We ran hybrid DFT (HSE06) on the (110) facet of SnInSr2 in Fm-3m (8.5 Å film) (remark: doubtful: it includes the strain energy of another functional's geometry) and found that its surface energy γ is 0.51 J/m^2. When the (10-10) facet of Au6Ca2Sb in P-3m1 (16.5 Å film) is calculated with DFT (r2SCAN), the surface energy γ is 0.86 J/m^2. When the (001) surface of Pb3S2I2 in C2/m (16.2 Å film) is calculated with PET-OMat-S (machine-learned potential), the surface energy γ is 0.03 J/m^2. We ran DFT (r2SCAN) on the (100) surface of Ti3Pt2NiGe3 in Imm2 (8.2 Å film) and found that its surface energy γ is 2.17 J/m^2.